Simulation summary

monoclinic Cl4 Cs2 O2 Pu1 (C2/m) by HSE => calculated band gap Eg 2.73 eV
triclinic Bi1 Cl6 Sb1 (P1) by HSE => calculated band gap Eg 3.44 eV
monoclinic Ni5 Pt5 Rh2 (C2/m) by r²SCAN => calculated band gap Eg 0.00 eV
rhombohedral Mg2 Mn3 O8 (R3m) by HSE => calculated band gap Eg 3.21 eV
La5V3O7S6 (Pmmn) by HSE => calculated band gap Eg 0.00 eV
orthorhombic Cs1 Cu1 S1 (Cmcm) by HSE => calculated band gap Eg 2.62 eV
Gd3Mg3HgIn2 (P-62m) by r²SCAN => calculated band gap Eg 0.00 eV
cubic Ba2 Nd1 O6 Pa1 (Fm3̄m) by HSE (remark: 4f levels left out) => calculated band gap Eg 5.24 eV